DFT results

We ran r2SCAN+D3(BJ) on Al substituting for Sn in Hf2SnS3Se3 (P3m1) (1 in 4) and found that its lattice constant a is 3.689 Å, its cell length c is 17.76 Å, its doped-site bond distance d_avg, averaged over the 6 nearest neighbours is 2.472 Å and its volumetric strain based on volume per atom is -3.047 %.

When a Ge atom occupying an Al lattice site (GeAl) in RuAl2 (I4/mmm) (1-in-32 replacement) is calculated with r²SCAN, the lattice constant a is 3.128 Å, the cell length c is 8.420 Å, the doped-site bond distance d_avg, averaged over the 14 nearest neighbours is 2.804 Å and the volumetric strain based on volume per atom is 0.084 %.

We ran SG4 on a Cu atom occupying a Mg lattice site (CuMg) in MgRu2Al3 (P4/mmm) (1-in-9 replacement) (remark: doubtful) and found that its average DOS within approximately ±0.4 eV of the Fermi level is 0.317 states/eV per atom.

When a P atom occupying a S lattice site (PS) (5-fold site) in SnGe3S2Te2 (Pm) (1-in-8 replacement) is calculated with LDA (remark: doubtful: it includes the strain energy of another functional's geometry), the substitution energy E_sub is 1.00 eV.

When a (010) thin film of Ag2AlF5 (thickness ≈ 14 Å, indices referred to the ordered cell) is calculated with PBEsol+D3, the calculated energy band gap is 0.92 eV.

We ran r²SCAN on a neutral vacant Rh site (VRh) in LaRhAl4Si2 (P4/mmm) (simulation box of 32 atoms) and found that its average outward breathing displacement of the defect's nearest neighbours is -0.022 Å and its maximum atomic displacement in the host lattice is 0.053 Å.

When a neutral vacant Sr site (VSr) (site 1 of 3) in BaSr3Zr4O12 (Pm) (40-atom cell, chemical potentials of the pure elements) is calculated with r2SCAN+rVV10, the formation energy is 9.78 eV.

When the (110) facet of NaTl2AlF6 (Fm-3m) (11.7 Å thick layer) is calculated with vdW-DF3-opt2, the CBM depth below vacuum is 2.99 eV.

We ran PET-MAD-S 1.6 (machine-learned potential) on ullmannite-type IrSbSe (P2_13) and found that its heat of formation is -0.54 eV per atom.

When a neutral vacant Pd site (VPd) in Mn2Pt9Pd (P4/mmm) (48-atom cell, chemical potentials of the pure elements) is calculated with GGA-PBEsol, the formation energy is 1.14 eV.

When In2Al3P2As3 (C2) is calculated with GGA-PBEsol, the calculated energy band gap is 1.33 eV.

We ran r²SCAN on a (10-11) thin film of PtAg (~9 Å thick ({20-21} of the parent hexagonal lattice), outermost Ag replaced by Cu) and found that its work function φ is 4.80 eV.

When a Ga atom occupying a Hg lattice site (GaHg) (site 3 of 3) in Hg3Zn3SeTe5 (Pm) (1-in-6 replacement) is calculated with r²SCAN (remark: doubtful), the substitution energy E_sub is 0.32 eV.

When a Ge atom occupying a Co lattice site (GeCo) in L21 MnCo2Si (1-in-16 replacement) is calculated with GGA-PBEsol, the substitution energy E_sub is 2.56 eV.

When the (100) facet of In3P2As (Pmn2_1) (6.3 Å thick layer) is calculated with r²SCAN, the ionization potential (IP) is 5.33 eV.

We ran r²SCAN on the (100) facet of LaRhSn2 (Cmcm) (11.3 Å thick layer) and found that its surface energy σ is 1.13 J/m^2.